formula & symmetry & case & functional & result \\
\hline
beta-triboron silicide & - & (010) face, terminated by a half layer of Si, with Si beneath & DFT-r2SCAN & outward relaxation of surface Si atoms relative to the slab center -0.77 Å \\
NiZnSb & F-43m & (110) surface, ending in NiZnSb over NiZnSb & DFT-r2SCAN & outward relaxation of surface Ni atoms relative to the slab center -0.15 Å; outward relaxation of surface Zn atoms relative to the slab center -0.20 Å; outward relaxation of surface Sb atoms relative to the slab center 0.15 Å \\
CeTeCl & Pnma & (100) surface, ending in Te over Cl & r²SCAN+rVV10 & outward relaxation of surface Te atoms relative to the slab center -0.07 Å \\
Mg$_2$CaSb$_2$ & P$\bar{3}$m1 & (10$\bar{1}$2) face, terminated by a half layer of Ca, with Mg beneath & r²SCAN+rVV10 & outward relaxation of surface Ca atoms relative to the slab center -0.27 Å \\
Zn$_{17}$La$_2$ & R$\bar{3}$m & (01$\bar{1}$2) face, terminated by a half layer of Zn, with La beneath & DFT-r2SCAN & outward relaxation of surface Zn atoms relative to the slab center -0.17 Å \\
Ca$_2$BiO$_6$As & Cmc2$_1$ & (110) face, O-terminated, with CaO beneath & DFT-r2SCAN & outward relaxation of surface O atoms relative to the slab center -0.15 Å \\
CuYCaS$_3$ & Cmcm & (010) face, Ca-terminated, with 2 S beneath & DFT-r2SCAN & outward relaxation of surface Ca atoms relative to the slab center -0.61 Å \\
ytterbium nickel borocarbide & I4/mmm & (101) face, terminated by a half layer of Yb, with Ni beneath & DFT-r2SCAN & outward relaxation of surface Yb atoms relative to the slab center -0.14 Å \\
ZrTi2C2 & R-3m & (0001) surface, ending in Ti over C & DFT-r2SCAN & outward relaxation of surface Ti atoms relative to the slab center -0.05 Å \\
NiMoP$_2$ & P6$_3$/mmc & (10$\bar{1}$4) face, P-terminated, with P and Mo$_2$Ni$_2$ beneath & DFT-r2SCAN & outward relaxation of surface P atoms relative to the slab center -0.01 Å \\
B2 HgLa & - & (111) face, terminated by a half layer of Hg, with La beneath & DFT-r2SCAN & outward relaxation of surface Hg atoms relative to the slab center -0.36 Å \\
Mg2TeS & I-42d & (101) surface, ending in half a plane of Mg over Te & r²SCAN+rVV10 & outward relaxation of surface Mg atoms relative to the slab center -0.67 Å \\
8H-zinc(II) sulfide & - & (21$\bar{3}$0) face, terminated by a half layer of Zn$_2$S$_2$, with Zn$_3$S$_3$ beneath & DFT-r2SCAN & outward relaxation of surface Zn atoms relative to the slab center -0.35 Å; outward relaxation of surface S atoms relative to the slab center 0.18 Å \\
Ti$_6$O & P$\bar{3}$1c & (10$\bar{1}$0) face, Ti$_4$O-terminated, with 4 Ti beneath & DFT-r2SCAN & outward relaxation of surface O atoms relative to the slab center 0.02 Å \\
NaCl-type lanthanum monophosphide & - & (111) face, terminated by a half layer of La, with P beneath & r²SCAN+rVV10 & outward relaxation of surface La atoms relative to the slab center -0.35 Å \\
Nb$_{10}$Si$_7$ & P$\bar{3}$1m & (0001) face, terminated by a half layer of Nb, with 3 Nb beneath & DFT-r2SCAN & outward relaxation of surface Nb atoms relative to the slab center -0.16 Å \\